DFT results

formula & symmetry & system & functional & remark & result \\
\hline
AgScS2 & P-3m1 & interstitial S, in the growth that favours it most & r2SCAN with HSE06 band edges & - & defect formation energy at mid-gap 1.82 eV \\
Cu2ZnSiS4 & Pc & Li on Zn's site & r2SCAN with HSE06 band edges & - & acceptor level (0/-) above E$_{v}$ 0.17 eV; acceptor level (0/-) below E$_{c}$ 2.88 eV \\
α-PbO2-type SnO2 & Pbcn & F on O's site & DD-RSH-CAM & - & donor level (+/0) above E$_{v}$ 4.29 eV; donor level (+/0) below E$_{c}$ 0.02 eV \\
Sr2ScTaO6 & P21/c & N on O's site, site 4e at 0.32 0.23 0.03 & DD-RSH-CAM & further charges may be stable & triple donor level (3+/2+) above E$_{v}$ 1.78 eV; triple donor level (3+/2+) below E$_{c}$ 4.65 eV; transition level (2+/0) above E$_{v}$ 2.61 eV; transition level (2+/0) below E$_{c}$ 3.82 eV; acceptor level (0/-) above E$_{v}$ 2.90 eV; acceptor level (0/-) below E$_{c}$ 3.53 eV \\
B$_{2}$CS & I-42d & C interstitial (C$_\text{i}$) & r2SCAN with HSE06 band edges & further charges may be stable & 0–0 transition energy for electron capture starting from charge state +1 1.32 eV; Franck–Condon relaxation energy on electron trapping by the +1 charge state 0.32 eV; average vibrational quantum for electron capture by a centre of charge +1 104 meV; lower bound on the Huang–Rhys factor S for electron capture in charge state +1 3.1; classical barrier height E$_{b}$ for radiationless electron capture at defect charge +1 0.78 eV; PL peak position for radiative electron capture by the +1 charge state 1.00 eV \\
HfSb & P2$_{1}$3 & (110)-oriented surface, Sb termination above HfSb & r2SCAN & - & mean in-plane tensile surface stress 2.3 N/m \\
Fe$_{2}$TiO$_{5}$ & C2/c & (100)-oriented surface, O termination above Fe, O and TiO & r2SCAN+U & - & computed E$_{g}$,surf 2.30 eV \\
Sr$_{3}$Rh$_{4}$Sn$_{13}$ & Pm-3n & neutral missing Rh atom (VRh), Rh-rich & r2SCAN & - & E$_{f}$ 2.34 eV \\
La2MoO6 & I41/acd & (101) surface, ending in O over half a plane of O, La and Mo, from the bulk band edges & HSE06 & - & EA 2.96 eV \\
MnFeAl$_{2}$ & I4/mmm & (001)-oriented surface, a half layer of Al termination above MnFe & r2SCAN & - & change in distance of the outermost Al atoms from the slab midplane on relaxation -0.16 Å \\
Nb2RhAl3 & P63/mmc & (0001) surface, ending in half a plane of Al over Nb & r2SCAN & - & mean in-plane tensile surface stress 2.6 N/m \\
wolframite InTaO$_{4}$ & P2/c & missing In atom (VIn) & r2SCAN with HSE06 band edges & further charges may be stable & double donor level (2+/+) above E$_{v}$ 1.28 eV; double donor level (2+/+) below E$_{c}$ 4.02 eV; transition level (+/3-) above E$_{v}$ 1.54 eV; transition level (+/3-) below E$_{c}$ 3.76 eV \\
α-KYW$_{2}$O$_{8}$ & - & (22-1)-oriented surface, a half layer of O termination above O, KWO, a half layer of O and YO, from the bulk band edges & r2SCAN & - & VBM depth below vacuum 7.93 eV \\
Ca5Bi3F & I4/mcm & Li on Ca's site, site 16l at 0.15 0.65 0.14 & HSE06 & - & acceptor level (0/-) above E$_{v}$ 0.00 eV; acceptor level (0/-) below E$_{c}$ 0.42 eV \\
SiC & F-43m & W hopping between interstitial positions, 3C, q=+1, unpaired electrons: 1 & HSE06 & - & migration barrier in all three dimensions 1.63 eV \\
MnP-type PtSi & - & neutral missing Si atom (VSi), Si-rich & r2SCAN & - & formation energy before geometry optimization 0.81 eV; change in net magnetic moment 0.0 Bohr magnetons \\
CuAu-type In$_{0.5}$Ga$_{0.5}$As & - & missing As atom paired with substitutional Te on the As site (VAs–TeAs), compositionally ordered alloy & HSE06 & - & binding energy (p-type limit, E$_{F}$ = E$_{v}$, energy released on pairing) -0.01 eV; binding energy (E$_{F}$ = E$_{v}$ + E$_{g}$/2, energy released on pairing) -0.01 eV; binding energy (n-type limit, E$_{F}$ = E$_{c}$, energy released on pairing) 0.06 eV; binding energy (neutral defects, energy released on pairing) 0.06 eV \\
Sr2GaNbO6 & I4/m & Nb vacancy & DD-RSH-CAM & - & triple donor level (3+/2+) above E$_{v}$ 1.56 eV; triple donor level (3+/2+) below E$_{c}$ 4.56 eV; transition level (-/5-) above E$_{v}$ 2.72 eV; transition level (-/5-) below E$_{c}$ 3.40 eV \\
2H-MoS2 & P63/mmc & Mo vacancy & HSE06 & v_Mo(-3) may not be converged & total magnetization for charge state q = -3 1 Bohr magnetons \\
Mg$_{2}$SnO$_{4}$ & P4$_{1}$22 & (110)-oriented surface, a half layer of Mg termination above MgO$_{2}$, from the bulk band edges & r2SCAN & - & VBM depth below vacuum 6.62 eV \\
Ti$_{3}$O$_{5}$(OH)$_{2}$ & C2/m & - & HSE06 & - & computed monolayer band gap 4.73 eV \\
PuPd & Pnma & (001)-oriented surface, PuPd termination above PuPd & r2SCAN & - & mean in-plane tensile surface stress 0.7 N/m \\
Sn$_{0.738}$Ti$_{0.262}$O$_{2}$ & P4$_{2}$/mnm & random-alloy phase & r2SCAN & - & mean atomic volume 11.7 Å³ per atom \\
As$_{2}$TeSe$_{2}$ & R-3m & - & HSE06 & - & computed monolayer band gap 1.05 eV \\
3C-GaP & - & substitutional Zn on the Ga site paired with substitutional Mg on the Ga site (ZnGa–MgGa) & r2SCAN & - & lowest obtained energy ΔE$_{min}$ at 5.45 Å defect spacing and charge -2, measured from the closest-pair configuration -0.12 eV \\
ordered MgSe$_{0.2}$S$_{0.8}$ & I4/mmm & substitutional N on the Se site (NSe) & r2SCAN with HSE06 band edges & further charges may be stable & number of unpaired electrons in the 0 charge state 1; number of unpaired electrons in the -1 charge state 0.00 \\
β-Ga$_{2}$O$_{3}$ & - & interstitial Co (Co$_\text{i}$) & r2SCAN with HSE06 band edges & further charges may be stable & donor level (+/0) above E$_{v}$ 4.03 eV; donor level (+/0) below E$_{c}$ 0.15 eV \\
BaTi2O5 & Pnma & neutral O vacancy, site 4c at 0.1 0.25 0.92, O-rich & r2SCAN & - & E$_{f}$ 5.64 eV \\
Cd$_{3}$SiO$_{5}$ & P4/nmm & O interstitial (O$_\text{i}$), growth conditions most conducive to defect formation & r2SCAN with HSE06 band edges & - & defect formation energy at mid-gap 1.67 eV \\
CaCrTeO$_{6}$ & P-31c & (0001)-oriented surface, a half layer of Ca termination above 3 O & r2SCAN & - & change in distance of the outermost Ca atoms from the slab midplane on relaxation -0.54 Å \\
ordered ZrSe$_{0.5}$S$_{1.5}$ & C2/m & missing Se atom (VSe) & HSE06 & further charges may be stable & double donor level (2+/+) above E$_{v}$ 1.29 eV; double donor level (2+/+) below E$_{c}$ 0.05 eV; donor level (+/0) above E$_{v}$ 1.33 eV; donor level (+/0) below E$_{c}$ 0.01 eV \\
Ba$_{2}$CoF$_{6}$ & I4/mmm & (102)-oriented surface, a half layer of F termination above Ba, from the bulk band edges & HSE06 & - & VBM depth below vacuum 6.68 eV \\